Calculated properties

PdRuZr2Sb2 (I-42d) by r2SCAN + SOC (remark: The undoped crystal's own electrons and holes change the coefficient by 10 μV/K or more up to 10¹⁹ per cm³ at 900 K, and the second set's often at heavier doping and lower temperature too. Those values hang on the gap, and on giving electrons and holes the same relaxation time. HSE06 gives these bands a gap of 1.14 eV) => ni at 600 K 2e+16 cm^-3, ni at 900 K 9.3e+17 cm^-3
AgSrSF (P4/nmm) by r2SCAN + SOC => ni at 900 K 3.3e+15 cm^-3
GaInTe3 (Cc) by r2SCAN + SOC (remark: The undoped crystal's own electrons and holes change the coefficient by 10 μV/K or more up to 10¹⁸ per cm³ at 900 K, and the second set's often at heavier doping and lower temperature too. Those values hang on the gap, and on giving electrons and holes the same relaxation time. r2SCAN usually makes a gap too narrow. HSE06 gives these bands a gap of 1.18 eV) => ni at 600 K 1.3e+16 cm^-3, ni at 900 K 4.5e+17 cm^-3
CuSmP2 (I4/mmm) by r2SCAN + SOC (remark: The undoped crystal's own electrons and holes change the coefficient by 10 μV/K or more up to 10²¹ per cm³ at 300 K, up to 10²¹ at 600 K and up to 10²¹ at 900 K, and the second set's often at heavier doping and lower temperature too. Those values, of which some even have their sign reversed, hang on the overlap, and on giving electrons and holes the same relaxation time. r2SCAN can close a real gap. In the DFT code and without spin-orbit coupling, HSE06 gives these bands no gap) => ni at 300 K 2.3e+21 cm^-3, ni at 600 K 2.3e+21 cm^-3, ni at 900 K 2.3e+21 cm^-3